Computed values

- InGaZnO4 with an amorphous structure, O atom (bonded to 1 Ga and 2 Zn; to 1 Ga and 3 Zn without the defect; 3.87 Å from the defect) at an O vacancy (charge 0; the missing O was bonded to 1 In, 1 Ga and 2 Zn; nearest metals Ga at 1.7 Å, Zn at 1.8 Å, Zn at 2.3 Å, In at 2.4 Å and Zn at 3.2 Å): HSE06 on r2SCAN geometries (remark: such values missed their lab check; a learned potential made the glass) ¹⁷O quadrupole coupling C_Q (eQV_zz/h) 5.55 MHz